hybrid DFT (HSE06) run on N_3≡As configuration, As substituting for the dangling-bond Si, near the interface of Si3N4 on the polar Al0.25Ga0.75N faces, amorphous Si3N4 on Al0.25Ga0.75N(000-1) (N face), interface no. 2, 1.0 Å from the interface into the Si3N4 (remark: one site in one model; not checked against measurements) finished: passivation reaction energy (negative if exothermic) exchanging atoms with grey As and Si (Fermi level at mid-gap of Al0.25Ga0.75N) = 2.47 eV
harmonic transition-state theory on rev-vdW-DF2 run on cyclo[CH2CH2CHCHCH2CHCHCH]* → cyclo[CCH2CH2CHCHCHCH2CH]* + H* on Ir(100) (remark: this method missed its lab check on barriers) finished: log10 kf(200 °C) in s⁻¹ = 8.9, log10 kf(300 °C) in s⁻¹ = 9.7, log10 kf(400 °C) in s⁻¹ = 10.2, log10 kb (s⁻¹ per site, unit coverages) at 300 °C = 7.1
LAK on r2SCAN geometries run on amorphous In-Ga-Zn oxide (In:Ga:Zn = 5:1:3), In atom (bonded to 5 O; 2.69 Å from the defect) at an O vacancy holding one H (charge -1; as H on metal; the missing O was bonded to 3 In and 1 Zn; nearest metals In at 1.6 Å, In at 2.0 Å, Zn at 2.1 Å, In at 2.7 Å and In at 3.4 Å) (remark: such values missed their lab check, which had only other elements; a learned potential made the glass; it may ionize in a larger cell; metals trap two of the electrons, and in HSE06 such forms are almost never as stable as charge +1) finished: C_Q(¹¹⁵In) = -179 MHz
LDA on PBEsol geometries run on metallic rhodium in Fm-3m, cubic, random distribution of Ir on the Rh sublattice, concentration of 25.0 per 100 host sites finished: electronic density of states at the Fermi energy, N(EF) = 1.1 states/(eV atom)
r2SCAN+rVV10 run on a Ga dangling bond (backed by three N) near the interface of SiO2 on the polar faces of GaN, 0.7 Å into the GaN from interface 1, the Ga face, (0001), of GaN against SiO2, total charge 0, reaction: among the atoms of Ga-F + H2O, a step that breaks Ga-O, Ga-F and O-H and forms Ga-O, Ga-O and F-H (remark: one path at one site in one model; a more direct path may be much lower; an end point may not be fully relaxed; may include a change elsewhere in the stack; not checked against measurements) finished: ETS − [E(neutral passivated site) + E(H2O, gas)] = -0.38 eV
PBEsol on HSE06 geometries run on α-Al2O3 in R-3c, C on O's site next to Si on Al's site, charge 0, spin 1/2, about C1 symmetry, nucleus: Al with 5 O at 1.88 to 2.02 Å and 1 C at 1.92 Å, 1.92 Å from the atom with the most spin (remark: the isotropic part lacks core polarization) finished: ²⁷Al Fermi contact coupling A_iso = -15.9 MHz, ²⁷Al anisotropic hyperfine constant b (A∥ = a + 2b) = 2.53 MHz
r2SCAN+rVV10 run on ZrO2 in the polar orthorhombic phase (space group Pca2_1, No. 29) with uncompensated V_O on 3.12% of O sites, (111) film, biaxial strain of -2%, Zr32O62 cell, homogeneous reversal via Pbcm in which oxygen passes through the cation planes (remark: this method missed its lab check; real films switch at far lower fields) finished: Ec,int from the path's maximum slope, forward direction = 10.9 MV/cm, ideal coercive field from the steepest point of the switching energy profile, backward = 11.2 MV/cm
DD-PBE0 on HSE06 geometries run on gallium monophosphide, substitutional Si impurity at the Ga site neighboring a substitutional Te impurity at the P site, charge +1, spin 1/2, about C3v symmetry, nucleus: Si with 3 P at 2.24 Å and 1 Te at 2.87 Å, part of the defect and with the most spin (remark: this charge is never the stable one; the isotropic part lacks core polarization) finished: Si-29 contact hyperfine constant = -220 MHz, silicon-29 dipolar hyperfine coupling constant (A∥ − A_iso)/2 = -43.5 MHz
RPBE//r2SCAN+rVV10 run on 4H-SiC(11-20) dosed from the pristine state to 11.2 adsorbed HCl per nm², removal of one surface atom as CCl4(g), 1.07 nm² slab cell (remark: not checked against measurements; a rebuilt layer, which a real surface needn't reach; an upper bound) finished: removal energy at the easiest site found, with any ligands taken from the surface = 7.13 eV
PBEsol ΔSCF on r2SCAN+rVV10 geometries run on α-cristobalite SiO2(101) with 4.9 single silanols per nm², In atom (bonded to 3 I, and to O of the surface) of intact adsorbed InI3, coverage 0.61 per nm² (remark: its lab check passed, but had no case like this; its calibration, in a metal, may not carry over) finished: BE(In 3d5/2) relative to E_vac of the surface prior to adsorption (single-line experimental calibration) = 451.21 eV
DFT (r2SCAN) run on 2D MoS2 (one layer) with added F at 5.7 nm⁻², recoil ejection of MoF6S2 from the surface, outward momentum normal to the surface imparted to the entire MoF6S2 moiety, attached via 1 Mo–S bond with its Mo lying 2.59 Å beneath the topmost atom, 1.40 nm² simulation cell, 0 K finished: r(Mo–S) of the bond to the substrate prior to the kick = 2.76 angstrom, Mo–S distance inside the group before the recoil kick = 2.68 angstrom, mean internal Mo-F bond length of the group before the kick = 1.88 angstrom, S-S bond length within the group (before the kick) = 1.87 Å, F–S distance inside the group before the recoil kick = 1.65 angstrom, Σq_Bader of the group before the kick = -0.28 e
HSE06 on r2SCAN geometries run on amorphous oxide with a metal composition of In:Ga:Zn = 2:1:2, O atom (bonded to 1 Ga and 3 Zn; 2.49 Å from the defect) at interstitial H (charge -1; as H on metal; nearest metals In at 1.8 Å, In at 2.2 Å, Ga at 2.7 Å, Zn at 2.8 Å and Ga at 2.9 Å) (remark: such values missed their lab check; a learned potential made the glass; usually not the lowest form at this charge; the sign means little, as η is near 1) finished: ¹⁷O quadrupolar coupling constant C_Q = 3.44 MHz